{"compound": "Cd2Sn3O8", "space_group": "C2/m", "system": "neutral vacancy on the Cd sublattice, 26-atom cell, from the pure elements", "method": "DFT-LDA", "remark": "doubtful: it includes the strain energy of another functional's geometry", "formation energy [eV]": 6.42}